{"formula": "HgBF4", "sg": "R-3m", "xc": "rev-vdW-DF2", "volume [Å³ per atom]": 16}
{"formula": "As1 Ni1 Sc1", "sg": "F-43m, cubic", "xc": "r²SCAN+rVV10", "volume [Å³ per atom]": 16}
{"formula": "Pt1 Ta1 Te3", "sg": "P21/m, monoclinic", "xc": "r²SCAN+rVV10", "volume [Å³ per atom]": 27}
{"formula": "Co1 Lu1 Tl2", "sg": "Pmma, orthorhombic", "xc": "r²SCAN", "volume [Å³ per atom]": 22}
{"formula": "As2 Ba4 Cr4 Hf1 O8 Sc2 V2", "sg": "P4/mmm, tetragonal", "xc": "r²SCAN", "volume [Å³ per atom]": 16}
{"formula": "Ag1 Bi1 K1 Rb1", "sg": "Ama2, orthorhombic", "xc": "r²SCAN+rVV10", "volume [Å³ per atom]": 37}
{"formula": "Co2RhSi", "sg": "P-3m1", "xc": "r²SCAN", "volume [Å³ per atom]": 12}
{"formula": "Si5 Y2", "sg": "Cm, monoclinic", "xc": "r²SCAN", "volume [Å³ per atom]": 20}
{"formula": "N1 Zn1 Zr1", "sg": "P4/nmm, tetragonal", "xc": "r²SCAN", "volume [Å³ per atom]": 13}
{"formula": "Au1 N1 Ni1 O5", "sg": "P63/m, hexagonal", "xc": "r²SCAN+rVV10", "volume [Å³ per atom]": 13}
{"formula": "Be1 Ge1 Te6 W2", "sg": "P1, triclinic", "xc": "r²SCAN+rVV10", "volume [Å³ per atom]": 27}
{"formula": "RaSnF6", "sg": "F-43m", "xc": "r²SCAN", "volume [Å³ per atom]": 19}
{"formula": "YPtTiTe5", "sg": "P-3m1", "xc": "r²SCAN+rVV10", "volume [Å³ per atom]": 28}
{"formula": "Au1 Ge2 La2", "sg": "I41/amd, tetragonal", "xc": "r²SCAN", "volume [Å³ per atom]": 26}
{"formula": "Ga1 Mn2 Pa1 Sn1", "sg": "I4mm, tetragonal", "xc": "r²SCAN", "volume [Å³ per atom]": 20}
{"formula": "BaGa2GeTe5", "sg": "C2", "xc": "r²SCAN", "volume [Å³ per atom]": 35}